Within DFT (r2SCAN), a (112̄0) thin film of Cu₃Sr (around 10 Å in thickness) (remark: doubtful) is found to have a near-Fermi-level density of states (DOS, window half-width ≈ 0.2 eV) of 0.497 states/eV per atom. Within MACE-MPA-0 (machine-learned potential), Rh₃Mn₂Mg (P4/mmm) is found to have an atomic volume of 14.5 A^3/atom. Hf substituting for Gd (6-fold site) in Gd7RuI12 (R-3) (1 in 14) was studied in DFT-PBEsol (remark: doubtful), where its lattice constant a equals 15.49 Å, its length of lattice vector c equals 10.41 Å, its average nearest-neighbor distance at the 6-coordinate dopant site equals 2.910 Å and its volume change per atom equals -2.040 %. RbSb (P2₁/c) was studied in hybrid DFT (HSE06), where its calculated direct gap E_g,dir equals 1.193 eV. Measurements on RbSb (P212121) find a band gap of 0.88 eV.